Simulation summary

| Formula | Space group | Theory | Result |
|---|---|---|---|
| Bi2Sb2C3H6Te5Cl2 | P-1, triclinic | HSE06 with spin-orbit coupling | valence-band-edge valley splitting calculated with HSE06 0.000 meV; Rashba contribution to the spin texture at the conduction band edge (HSE06) 0.00 %; HSE06 Rashba fraction of the VBM spin texture 0.00 % |
| K2CdPb | Cmcm, orthorhombic | HSE06 with spin-orbit coupling | valence-band-edge valley splitting calculated with HSE06 0.000 meV |
| beta-Ga2O3 | C2/m | HSE06 with spin-orbit coupling | valence-band-edge valley splitting calculated with HSE06 0.000 meV |
| PdS2Cl6 | P-1, triclinic | HSE06 with spin-orbit coupling | valence-band-edge valley splitting calculated with HSE06 0.000 meV; Rashba contribution to the spin texture at the conduction band edge (HSE06) 0.00 %; HSE06 Rashba fraction of the VBM spin texture 0.00 % |
| N2O | Pnma, orthorhombic | HSE06 with spin-orbit coupling | valence-band-edge valley splitting calculated with HSE06 0.000 meV; Rashba contribution to the spin texture at the conduction band edge (HSE06) 0.00 %; HSE06 Rashba fraction of the VBM spin texture 0.00 % |